First-principles data

m-phase HfO2(001) contacted on both sides by TaN(001), Ta atom (bonded to 1 H at 1.91 Å, 5 N at 2.08 to 2.48 Å and 1 Ta at 2.84 Å; bonded to the added H; in the electrode's outer plane) at interstitial H (1.8 Å into the monoclinic HfO2(001) from the electrode's outer plane) in a stack | PBEsol ΔSCF on r2SCAN geometries (remark: atoms' shifts narrowly missed their lab check; one small model of the interface; the stack has a lower, rebuilt form) | XPS binding-energy shift of Ta 4f from the same atom's defect-free value: -0.05 eV | initial-state part of the defect-induced Ta 4f BE shift (same atom, with vs. without the defect): -0.09 eV | final-state contribution to the Ta 4f core-level shift relative to the same atom without the defect: 0.04 eV
HfZrO4 (Pc), Ta on Hf's site next to Y on Hf's site, polar orthorhombic phase, Hf and Zr in alternate (001) planes, charge 0, atom: Ta with 7 O at 1.89 to 2.22 Å, part of the defect | HSE06 ΔSCF on r2SCAN geometries (remark: such values missed their lab check, which had only other elements; the frozen core may make Ta's shifts 10 to 20% too large) | Ta 4f core-level shift with respect to Ta_Hf in the +1 charge state: -0.22 eV